| formula | space group | system | functional | remark | formation energy [eV] |
|---|---|---|---|---|---|
| In$_{2}$GaAs$_{3}$ | P2$_{1}$, monoclinic | neutral antisite gallium on the indium sublattice (GaIn) (site 2 of 2), 24-atom cell, from the pure elements | HSE06 hybrid DFT | doubtful: it includes the strain energy of another functional's geometry | -0.1 |
| MgCd4Se2Te3 | Cm | neutral Cd vacancy (next to 3 Se and 1 Te), 30-atom cell, from the pure elements | HSE06 hybrid DFT | doubtful: it includes the strain energy of another functional's geometry | 4.2 |
| CaCu$_{2}$Sb$_{2}$O$_{4}$Se$_{2}$ | I4/mmm, tetragonal | neutral antisite copper on the antimony sublattice (CuSb), 44-atom cell, from the pure elements | r2SCAN+D3(BJ)-ATM | doubtful: it includes the strain energy of another functional's geometry | 3.0 |
| TiSi$_{3}$O$_{8}$ | Pmmm, orthorhombic | neutral oxygen vacancy (VO) (site 4 of 4), 36-atom cell, from the pure elements | TPSS | doubtful: it includes the strain energy of another functional's geometry | 5.0 |
| ZrCrB | P4/nmm | neutral Cr vacancy, 24-atom cell, from the pure elements | HSE06 hybrid DFT | doubtful: it includes the strain energy of another functional's geometry | 2.7 |
| AgGeTaO$_{5}$ | C2/c, monoclinic | neutral germanium vacancy (VGe), 32-atom cell, from the pure elements | GGA-PBEsol | - | 6.9 |
| MgCd$_{2}$ZnO$_{4}$ | P2/m, monoclinic | neutral oxygen vacancy (VO) (next to 3 Cd, 1 Mg and 2 Zn), 32-atom cell, from the pure elements | GGA-PBEsol | - | 3.1 |
| K$_{2}$SrCd$_{2}$O$_{4}$ | C2/m, monoclinic | neutral oxygen self-interstitial (O$_\text{i}$), 27-atom cell, from the pure elements | GGA-PBEsol | - | 0.4 |